crystal & symmetry & system & theory & remark & result \\
\hline
trigonal ordered Hg0.25Zn0.75S0.25Te0.75 & P3m1 & (10-10)-plane biaxial strain: +2.4% & r2SCAN meta-GGA & without LO-TO splitting & maximum zone-center phonon frequency (no LO-TO splitting) 291 1/cm \\
hexagonal CHfSV & P-6m2 & using the HfNbCS cell parameters & PBEsol+DMFT & - & calculated band gap Eg 0.00 eV \\
rhombohedral ordered In0.75Ga0.25Te & R3m & - & HSE06+D3(BJ) & - & calculated smallest direct gap 0.834 eV; directional harmonic mean hole mass ⟨1/mh*⟩⁻¹ 0.178 m0; Hill-averaged shear modulus GH 17.90 GPa; aggregate Young's modulus Y (VRH) 44.71 GPa; second-order elastic constant C11 66.83 GPa; second-order elastic constant C12 20.33 GPa \\
Al5P2Sb3 & I-4m2 & - & r2SCAN meta-GGA & - & electron band mass 0.25 m0 \\
monoclinic BaBrCa2I5 & Cm & - & GGA-PBEsol & - & mean atomic volume 42.3 A^3/atom \\
In4GaN2Sb3 & R3m & - & GGA-PBEsol & - & mean atomic volume 24.8 A^3/atom \\
orthorhombic AgIn & Cmcm & - & OFR2 & doubtful & Fermi-surface average of vF 10.29 10⁵ m/s \\
Zn4SSe2Te & I-4 & - & PET-OMat-S (machine-learned potential) & - & formation energy per atom -0.65 eV atom⁻¹ \\
rhombohedral AuCsF6 & R-3m & (0001)-plane biaxial strain: -0.5% & HSE06 hybrid DFT & - & calculated smallest direct gap 4.745 eV \\
orthorhombic Ge4NbTi & F222 & - & GGA-PBEsol & - & DOS near EF (about ±0.2 eV) 0.345 states/eV per atom; Hill-averaged shear modulus GH 96.44 GPa; aggregate Young's modulus Y (VRH) 235.2 GPa; Drude ħω_p (rms average over x, y and z) 4.320 eV; mean ρ0 × λ over crystal directions 16.94 10⁻¹⁶ Ω m²; Hill-averaged Poisson ratio 0.219 \\
tetragonal Be4CsP3 & P4/mmm & ε_[100] = +1%, uniaxial & r2SCAN meta-GGA & - & lowest ω_opt(Γ) (< 0 if imaginary) 71.90 1/cm \\
rhombohedral ordered Rb0.5Na0.5SnCl3 & R3 & using the KNaSn2Cl6 cell parameters & r2SCAN meta-GGA & - & calculated band gap Eg 3.44 eV \\